Computed values

the ruthenium nickel silicide RuNiSi2 (space group P4/mmm, no. 123) was studied in DFT-PBE (remark: doubtful: it includes the strain energy of another functional's geometry), where its heat of formation equals -0.43 eV/atom.
Within MACE-MPA-0 (machine-learned potential), GaAl5 (space group C2/m) is found to have a heat of formation of 0.01 eV/atom.
Ni3Sb4 (space group C2/m) was studied in WC, where its heat of formation equals -0.07 eV/atom.
A 2D form of barium zirconium telluride BaZrTe6 (space group Amm2, no. 38) (1L) was studied in vdW-DF-cx (remark: doubtful: it includes the strain energy of another functional's geometry), where its heat of formation equals -0.65 eV/atom.
Within DFT-r2SCAN, a 2D form of In2Ga2SSe3 (space group Cm, no. 8) (1L) (remark: doubtful: it includes the strain energy of another functional's geometry) is found to have a heat of formation of -0.67 eV/atom.
Within DFT-PBE, Pb5SSe4 (space group Immm, no. 71) is found to have a heat of formation of -0.56 eV/atom.
Within DFT (LDA), the scandium indium aluminum oxide ScInAl2O6 (space group P-3m1, no. 164) (remark: doubtful: it includes the strain energy of another functional's geometry) is found to have a heat of formation of -3.10 eV/atom.
Sr4SeS3 (space group Pm-3m, no. 221) was studied in DFT-PBEsol, where its heat of formation equals -2.15 eV/atom.
A sheet of WMoSe4 was studied in optB88-vdW, where its heat of formation equals -0.43 eV/atom.
RbRu2Ge2 (space group Fddd) was studied in DFT-PBE, where its heat of formation equals -0.03 eV/atom.
Within DFT-PBEsol, intermetallic TiMoCo (space group Ima2, no. 46) is found to have a heat of formation of -0.19 eV/atom.
GaAl2B3As6 (space group Cm, no. 8) was studied in rev-vdW-DF2 (remark: doubtful: it includes the strain energy of another functional's geometry), where its heat of formation equals -0.04 eV/atom.